Simulation summary

When hexagonal ordered Hf₀.₅Ti₀.₅N (space group P6₃/mmc, No. 194) is calculated with r2SCAN meta-GGA, the magnetic moment is 0.00 Bohr magnetons per atom.

We ran HSE06 hybrid DFT on rhombohedral AlGeTe (space group R3̄m, No. 166) and found that its computed direct band gap is 1.26 eV and its computed band gap including spin-orbit coupling is 1.19 eV.

When Dy2Ir3Ga9 (space group Cmcm) is calculated with r2SCAN meta-GGA, the ΔEf is -0.75 eV atom⁻¹.

We ran r2SCAN meta-GGA on tetragonal PrRu₂Si₂ (space group I4/mmm, No. 139) and found that its resistivity ρ at 300 K is 14.4 micro-ohm cm.

When Nb3Ir5 (space group I4/mmm) is calculated with r2SCAN meta-GGA, the magnetic moment is 0.00 Bohr magnetons per atom.

When cubic La₃SbN (space group Pm3̄m, No. 221) is calculated with r2SCAN meta-GGA, the volume per atom is 26.2 Å³ per atom.

When a C interstitial (Cᵢ) in tetragonal TaNi₁₂Ge₃ (space group P4/mmm, No. 123) is calculated with r2SCAN meta-GGA, the binding energy of a single interstitial C atom is -1.60 eV.

When rhombohedral Li₂BaMg₆Ti₆O₂₀ (space group R3̄, No. 148) is calculated with r2SCAN+U, the magnetic moment is 0.00 Bohr magnetons per atom.